Relaxed structures from a DFT study of CH3 adsorbed on Ru(10-15) precovered with 8.9 CO per nm²

They can include metastable forms and reference structures, such as a clean host or a free molecule. Learned potentials proposed many of the starting structures, and made any amorphous part.

A slab (C13H3O12Ru80), relaxed in rev-vdW-DF2 with the first 40 atoms held:
108
Lattice="12.5651 0 0 -1.1695 10.7792 0 0 0 22.5" pbc="T T F"
Ru 6.883 0.747 6
Ru 6.591 3.442 6
Ru 6.299 6.136 6
Ru 6.006 8.831 6
Ru 0.308 0.034 6.134
Ru 0.016 2.728 6.134
Ru -0.276 5.423 6.134
Ru -0.569 8.118 6.134
Ru 4.544 1.856 6.804
Ru 4.252 4.551 6.804
Ru 3.96 7.246 6.804
Ru 3.667 9.941 6.804
Ru 10.535 1.143 6.937
Ru 10.242 3.838 6.937
Ru 9.95 6.533 6.937
Ru 9.657 9.227 6.937
Ru 2.498 0.271 7.607
Ru 2.205 2.966 7.607
Ru 1.913 5.661 7.607
Ru 1.621 8.355 7.607
Ru 8.196 2.252 7.741
Ru 7.903 4.947 7.741
Ru 7.611 7.642 7.741
Ru 7.318 10.337 7.741
Ru 0.159 1.381 8.411
Ru -0.134 4.075 8.411
Ru -0.426 6.77 8.411
Ru -0.718 9.465 8.411
Ru 6.149 0.667 8.544
Ru 5.857 3.362 8.544
Ru 5.564 6.057 8.544
Ru 5.272 8.752 8.544
Ru 10.385 2.49 9.214
Ru 10.092 5.185 9.214
Ru 9.8 7.88 9.214
Ru 9.508 10.574 9.214
Ru 3.81 1.777 9.348
Ru 3.518 4.471 9.348
Ru 3.225 7.166 9.348
Ru 2.933 9.861 9.348
Ru 8.35 0.906 9.991
Ru 8.041 3.595 9.996
Ru 7.757 6.295 9.992
Ru 7.463 8.988 10.003
Ru 1.757 0.189 10.12
Ru 1.469 2.889 10.117
Ru 1.169 5.583 10.117
Ru 0.886 8.27 10.123
Ru 5.999 2.019 10.778
Ru 5.699 4.7 10.783
Ru 5.412 7.409 10.765
Ru 5.116 10.089 10.78
Ru 11.968 1.301 10.926
Ru 11.661 4.002 10.881
Ru 11.392 6.695 10.914
Ru 11.09 9.38 10.915
Ru 3.932 0.412 11.564
Ru 3.321 5.803 11.585
Ru 3.043 8.516 11.649
Ru 9.643 2.414 11.709
Ru 3.629 3.119 11.682
Ru 9.339 5.104 11.684
Ru 9.048 7.793 11.693
Ru 8.764 10.481 11.7
Ru 1.547 1.533 12.345
Ru 1.053 6.93 12.322
Ru 1.22 4.253 12.415
Ru 0.691 9.589 12.435
Ru 7.659 0.802 12.535
Ru 7.335 3.535 12.464
Ru 7.042 6.211 12.541
Ru 6.717 8.91 12.465
Ru 11.785 2.574 13.17
Ru 11.482 5.332 13.21
Ru 11.213 8.027 13.212
Ru 10.917 10.768 13.158
Ru 5.051 4.619 13.341
Ru 4.675 7.334 13.323
Ru 4.45 9.97 13.329
Ru 5.345 1.929 13.374
C 3.4 2.064 13.564
C 8.321 0.882 14.315
O 2.467 1.81 14.323
C 1.447 4.535 14.293
C 7.722 6.308 14.32
C 1.08 9.449 14.296
C 10.591 4.119 14.45
C 10.045 8.994 14.42
C 6.031 3.42 14.702
C 4.607 5.966 14.836
C 11.512 6.686 14.772
C 5.252 8.695 14.754
C 5.313 0.588 14.895
C 11.988 1.446 14.96
H 12.472 0.409 15.055
O 9.304 9.179 15.304
O 8.669 0.926 15.414
O 9.911 3.828 15.354
O 1.617 4.66 15.429
O 8.094 6.357 15.409
O 1.31 9.382 15.426
H 11.059 1.411 15.543
H 0.194 2.059 15.461
O 6.571 3.474 15.745
O 5.741 8.75 15.821
O 11.649 6.71 15.936
O 5.09 0.468 16.036
O 4.353 5.894 15.978

A slab (C13H3O12Ru80), relaxed in rev-vdW-DF2 with the first 40 atoms held:
108
Lattice="12.5651 0 0 -1.1695 10.7792 0 0 0 22.5" pbc="T T F"
Ru 6.883 0.747 6
Ru 6.591 3.442 6
Ru 6.299 6.136 6
Ru 6.006 8.831 6
Ru 0.308 0.034 6.134
Ru 0.016 2.728 6.134
Ru -0.276 5.423 6.134
Ru -0.569 8.118 6.134
Ru 4.544 1.856 6.804
Ru 4.252 4.551 6.804
Ru 3.96 7.246 6.804
Ru 3.667 9.941 6.804
Ru 10.535 1.143 6.937
Ru 10.242 3.838 6.937
Ru 9.95 6.533 6.937
Ru 9.657 9.227 6.937
Ru 2.498 0.271 7.607
Ru 2.205 2.966 7.607
Ru 1.913 5.661 7.607
Ru 1.621 8.355 7.607
Ru 8.196 2.252 7.741
Ru 7.903 4.947 7.741
Ru 7.611 7.642 7.741
Ru 7.318 10.337 7.741
Ru 0.159 1.381 8.411
Ru -0.134 4.075 8.411
Ru -0.426 6.77 8.411
Ru -0.718 9.465 8.411
Ru 6.149 0.667 8.544
Ru 5.857 3.362 8.544
Ru 5.564 6.057 8.544
Ru 5.272 8.752 8.544
Ru 10.385 2.49 9.214
Ru 10.092 5.185 9.214
Ru 9.8 7.88 9.214
Ru 9.508 10.574 9.214
Ru 3.81 1.777 9.348
Ru 3.518 4.471 9.348
Ru 3.225 7.166 9.348
Ru 2.933 9.861 9.348
Ru 8.349 0.908 9.992
Ru 8.046 3.594 10.001
Ru 7.758 6.292 9.991
Ru 7.457 8.989 9.996
Ru 1.755 0.196 10.114
Ru 1.472 2.881 10.118
Ru 1.172 5.575 10.12
Ru 0.884 8.281 10.12
Ru 5.993 2.021 10.766
Ru 5.702 4.701 10.78
Ru 5.418 7.407 10.776
Ru 5.113 10.087 10.782
Ru 11.98 1.309 10.931
Ru 11.665 4.003 10.889
Ru 11.387 6.689 10.912
Ru 11.088 9.377 10.917
Ru 3.911 0.42 11.58
Ru 3.631 3.119 11.65
Ru 3.342 5.798 11.572
Ru 9.65 2.41 11.708
Ru 9.351 5.095 11.681
Ru 9.039 7.795 11.689
Ru 3.042 8.512 11.686
Ru 8.756 10.494 11.7
Ru 1.597 1.538 12.319
Ru 0.978 6.922 12.341
Ru 1.257 4.19 12.435
Ru 0.659 9.654 12.422
Ru 7.625 0.821 12.537
Ru 7.301 3.517 12.466
Ru 7.076 6.191 12.538
Ru 6.753 8.927 12.462
Ru 12.076 0.005 13.152
Ru 11.824 2.568 13.174
Ru 11.482 5.312 13.211
Ru 11.18 8.025 13.212
Ru 5.265 1.943 13.325
Ru 5.036 4.577 13.33
Ru 4.466 10.012 13.344
Ru 4.769 7.32 13.372
C 2.83 7.444 13.568
C 8.271 0.931 14.323
C 1.637 4.163 14.3
C 7.757 6.255 14.316
O 1.897 7.194 14.323
C 0.89 9.862 14.305
C 10.005 8.961 14.424
C 10.619 4.134 14.49
C 5.444 8.811 14.705
C 5.179 0.573 14.838
C 5.84 3.309 14.754
C 11.519 6.695 14.771
C 4.751 5.977 14.895
C 11.93 1.438 14.974
H 12.32 0.368 15.085
O 9.267 9.163 15.305
O 8.609 0.988 15.424
O 9.957 3.836 15.403
O 1.86 4.129 15.434
O 8.127 6.293 15.406
O 1.03 9.989 15.445
H 10.974 1.46 15.512
H 0.145 1.995 15.522
O 6.333 3.359 15.82
O 5.979 8.866 15.75
O 11.677 6.712 15.93
O 4.915 0.508 15.979
O 4.546 5.865 16.04

A slab (C13H3O12Ru80), relaxed in rev-vdW-DF2 with the first 40 atoms held:
108
Lattice="12.5651 0 0 -1.1695 10.7792 0 0 0 22.5" pbc="T T F"
Ru 6.883 0.747 6
Ru 6.591 3.442 6
Ru 6.299 6.136 6
Ru 6.006 8.831 6
Ru 0.308 0.034 6.134
Ru 0.016 2.728 6.134
Ru -0.276 5.423 6.134
Ru -0.569 8.118 6.134
Ru 4.544 1.856 6.804
Ru 4.252 4.551 6.804
Ru 3.96 7.246 6.804
Ru 3.667 9.941 6.804
Ru 10.535 1.143 6.937
Ru 10.242 3.838 6.937
Ru 9.95 6.533 6.937
Ru 9.657 9.227 6.937
Ru 2.498 0.271 7.607
Ru 2.205 2.966 7.607
Ru 1.913 5.661 7.607
Ru 1.621 8.355 7.607
Ru 8.196 2.252 7.741
Ru 7.903 4.947 7.741
Ru 7.611 7.642 7.741
Ru 7.318 10.337 7.741
Ru 0.159 1.381 8.411
Ru -0.134 4.075 8.411
Ru -0.426 6.77 8.411
Ru -0.718 9.465 8.411
Ru 6.149 0.667 8.544
Ru 5.857 3.362 8.544
Ru 5.564 6.057 8.544
Ru 5.272 8.752 8.544
Ru 10.385 2.49 9.214
Ru 10.092 5.185 9.214
Ru 9.8 7.88 9.214
Ru 9.508 10.574 9.214
Ru 3.81 1.777 9.348
Ru 3.518 4.471 9.348
Ru 3.225 7.166 9.348
Ru 2.933 9.861 9.348
Ru 8.346 0.908 9.992
Ru 8.043 3.597 10.001
Ru 7.758 6.295 9.995
Ru 7.459 8.99 10.001
Ru 1.752 0.195 10.124
Ru 1.466 2.879 10.126
Ru 1.17 5.573 10.111
Ru 0.885 8.276 10.117
Ru 5.996 2.022 10.767
Ru 5.711 4.7 10.767
Ru 5.412 7.411 10.768
Ru 5.125 10.089 10.765
Ru 11.981 1.307 10.932
Ru 11.664 4.007 10.888
Ru 11.385 6.691 10.918
Ru 11.089 9.371 10.919
Ru 3.915 0.43 11.569
Ru 3.624 3.115 11.634
Ru 3.339 5.815 11.573
Ru 3.051 8.513 11.64
Ru 9.642 2.408 11.708
Ru 9.343 5.098 11.69
Ru 9.042 7.797 11.695
Ru 8.752 10.494 11.704
Ru 1.62 1.535 12.326
Ru 1.257 4.195 12.439
Ru 1.059 6.928 12.402
Ru 0.686 9.635 12.435
Ru 7.617 0.826 12.537
Ru 7.306 3.518 12.462
Ru 7.039 6.215 12.541
Ru 6.721 8.913 12.462
Ru 11.812 2.569 13.183
Ru 11.489 5.328 13.215
Ru 11.204 8.013 13.216
Ru 10.904 10.776 13.163
Ru 5.263 1.962 13.315
Ru 4.999 4.6 13.31
Ru 4.707 7.352 13.325
Ru 4.411 9.99 13.316
C 1.531 7.083 14.246
C 8.215 0.891 14.343
C 1.675 3.984 14.285
C 10.546 4.004 14.344
C 7.648 6.266 14.347
C 9.92 9.051 14.271
C 0.887 10.024 14.289
C 5.141 0.573 14.812
C 5.762 3.338 14.767
C 4.638 5.946 14.825
C 11.138 6.637 14.781
C 5.146 8.748 14.789
C 11.867 1.435 14.981
H 12.245 0.358 15.088
O 9.119 9.175 15.12
O 9.792 3.77 15.21
O 1.916 3.851 15.408
O 1.756 7.169 15.375
O 1.003 10.236 15.421
O 8.533 0.927 15.45
H 10.906 1.458 15.507
H 0.081 1.974 15.548
O 7.971 6.292 15.451
O 6.218 3.386 15.848
O 11.02 6.639 15.945
O 5.576 8.794 15.88
O 4.87 0.534 15.952
O 4.399 5.902 15.971

A slab (C13H3O12Ru80), relaxed in rev-vdW-DF2 with the first 40 atoms held:
108
Lattice="12.5651 0 0 -1.1695 10.7792 0 0 0 22.5" pbc="T T F"
Ru 6.883 0.747 6
Ru 6.591 3.442 6
Ru 6.299 6.136 6
Ru 6.006 8.831 6
Ru 0.308 0.034 6.134
Ru 0.016 2.728 6.134
Ru -0.276 5.423 6.134
Ru -0.569 8.118 6.134
Ru 4.544 1.856 6.804
Ru 4.252 4.551 6.804
Ru 3.96 7.246 6.804
Ru 3.667 9.941 6.804
Ru 10.535 1.143 6.937
Ru 10.242 3.838 6.937
Ru 9.95 6.533 6.937
Ru 9.657 9.227 6.937
Ru 2.498 0.271 7.607
Ru 2.205 2.966 7.607
Ru 1.913 5.661 7.607
Ru 1.621 8.355 7.607
Ru 8.196 2.252 7.741
Ru 7.903 4.947 7.741
Ru 7.611 7.642 7.741
Ru 7.318 10.337 7.741
Ru 0.159 1.381 8.411
Ru -0.134 4.075 8.411
Ru -0.426 6.77 8.411
Ru -0.718 9.465 8.411
Ru 6.149 0.667 8.544
Ru 5.857 3.362 8.544
Ru 5.564 6.057 8.544
Ru 5.272 8.752 8.544
Ru 10.385 2.49 9.214
Ru 10.092 5.185 9.214
Ru 9.8 7.88 9.214
Ru 9.508 10.574 9.214
Ru 3.81 1.777 9.348
Ru 3.518 4.471 9.348
Ru 3.225 7.166 9.348
Ru 2.933 9.861 9.348
Ru 8.34 0.898 9.99
Ru 8.017 3.596 9.999
Ru 7.749 6.296 9.991
Ru 7.46 8.988 9.996
Ru 1.762 0.192 10.128
Ru 1.472 2.893 10.115
Ru 1.173 5.579 10.111
Ru 0.893 8.272 10.127
Ru 6.003 2.02 10.777
Ru 5.694 4.702 10.785
Ru 5.404 7.415 10.764
Ru 5.109 10.078 10.778
Ru 11.976 1.317 10.94
Ru 11.665 4 10.883
Ru 11.398 6.69 10.944
Ru 11.085 9.387 10.915
Ru 3.945 0.403 11.568
Ru 3.313 5.805 11.592
Ru 9.667 2.373 11.714
Ru 3.63 3.12 11.684
Ru 9.358 5.146 11.703
Ru 9.04 7.795 11.689
Ru 3.056 8.527 11.652
Ru 8.758 10.481 11.691
Ru 1.02 6.913 12.321
Ru 1.55 1.548 12.353
Ru 1.23 4.256 12.426
Ru 0.686 9.595 12.433
Ru 7.637 0.767 12.529
Ru 7.009 6.245 12.532
Ru 6.719 8.908 12.461
Ru 7.378 3.545 12.59
Ru 11.812 2.553 13.19
C 9.327 3.745 13.21
Ru 11.532 5.414 13.19
Ru 11.218 8.033 13.213
Ru 10.913 10.758 13.175
Ru 5.052 4.609 13.336
Ru 4.663 7.331 13.336
Ru 4.449 9.97 13.348
Ru 5.356 1.93 13.367
C 3.418 2.111 13.577
O 10.184 3.827 14.172
C 8.274 0.83 14.322
O 2.482 1.848 14.327
C 1.383 4.525 14.311
C 7.646 6.373 14.329
C 9.98 9.114 14.315
C 1.077 9.484 14.296
C 6.151 3.443 14.657
C 4.53 5.953 14.822
C 11.257 6.711 14.779
C 5.13 8.674 14.815
C 5.272 0.592 14.897
C 12.001 1.459 14.988
H 12.437 0.409 15.108
O 9.215 9.214 15.199
O 8.628 0.895 15.417
O 8.004 6.42 15.422
O 1.301 9.43 15.429
H 0.227 2.059 15.473
O 1.503 4.649 15.455
H 11.061 1.484 15.554
O 6.621 3.489 15.737
O 11.193 6.613 15.945
O 5.552 8.722 15.909
O 5.027 0.507 16.036
O 4.238 5.826 15.95

A slab (C12O12Ru80), relaxed in rev-vdW-DF2 with the first 40 atoms held:
104
Lattice="12.5651 0 0 -1.1695 10.7792 0 0 0 22.5" pbc="T T F"
Ru 6.883 0.747 6
Ru 6.591 3.442 6
Ru 6.299 6.136 6
Ru 6.006 8.831 6
Ru 0.308 0.034 6.134
Ru 0.016 2.728 6.134
Ru -0.276 5.423 6.134
Ru -0.569 8.118 6.134
Ru 4.544 1.856 6.804
Ru 4.252 4.551 6.804
Ru 3.96 7.246 6.804
Ru 3.667 9.941 6.804
Ru 10.535 1.143 6.937
Ru 10.242 3.838 6.937
Ru 9.95 6.533 6.937
Ru 9.657 9.227 6.937
Ru 2.498 0.271 7.607
Ru 2.205 2.966 7.607
Ru 1.913 5.661 7.607
Ru 1.621 8.355 7.607
Ru 8.196 2.252 7.741
Ru 7.903 4.947 7.741
Ru 7.611 7.642 7.741
Ru 7.318 10.337 7.741
Ru 0.159 1.381 8.411
Ru -0.134 4.075 8.411
Ru -0.426 6.77 8.411
Ru -0.718 9.465 8.411
Ru 6.149 0.667 8.544
Ru 5.857 3.362 8.544
Ru 5.564 6.057 8.544
Ru 5.272 8.752 8.544
Ru 10.385 2.49 9.214
Ru 10.092 5.185 9.214
Ru 9.8 7.88 9.214
Ru 9.508 10.574 9.214
Ru 3.81 1.777 9.348
Ru 3.518 4.471 9.348
Ru 3.225 7.166 9.348
Ru 2.933 9.861 9.348
Ru 8.335 0.897 9.987
Ru 8.018 3.598 9.996
Ru 7.751 6.296 9.991
Ru 7.462 8.986 9.997
Ru 1.765 0.198 10.129
Ru 1.477 2.894 10.115
Ru 1.174 5.584 10.111
Ru 0.893 8.275 10.127
Ru 6.004 2.022 10.777
Ru 5.693 4.703 10.786
Ru 5.405 7.417 10.763
Ru 5.109 10.079 10.777
Ru 11.97 1.317 10.918
Ru 11.674 3.982 10.913
Ru 11.401 6.683 10.929
Ru 11.085 9.396 10.913
Ru 3.947 0.404 11.57
Ru 3.316 5.809 11.594
Ru 3.06 8.526 11.648
Ru 9.66 2.372 11.704
Ru 3.634 3.121 11.684
Ru 9.356 5.149 11.71
Ru 9.046 7.796 11.697
Ru 8.763 10.482 11.698
Ru 1.011 6.923 12.322
Ru 1.515 1.555 12.368
Ru 1.251 4.275 12.427
Ru 0.693 9.604 12.434
Ru 7.639 0.767 12.524
Ru 7.014 6.248 12.53
Ru 6.723 8.911 12.461
Ru 7.378 3.544 12.594
Ru 11.811 2.622 13.136
Ru 10.934 10.715 13.118
C 9.33 3.735 13.208
Ru 11.54 5.421 13.185
Ru 11.227 8.052 13.223
Ru 5.056 4.613 13.337
Ru 4.67 7.334 13.337
Ru 4.453 9.973 13.349
Ru 5.355 1.932 13.361
C 3.412 2.119 13.58
O 10.217 3.785 14.155
C 8.344 0.829 14.296
O 2.482 1.863 14.336
C 1.417 4.542 14.314
C 7.659 6.43 14.32
C 1.133 9.505 14.288
C 10.181 9.251 14.464
C 6.178 3.444 14.642
C 4.554 5.961 14.827
C 11.249 6.711 14.779
C 5.14 8.682 14.812
C 5.305 0.598 14.9
O 8.743 0.896 15.374
O 8.018 6.515 15.411
O 1.387 9.442 15.413
O 9.519 9.351 15.426
O 1.541 4.676 15.456
O 6.648 3.493 15.722
O 11.184 6.604 15.943
O 5.568 8.728 15.905
O 5.09 0.528 16.046
O 4.277 5.832 15.959
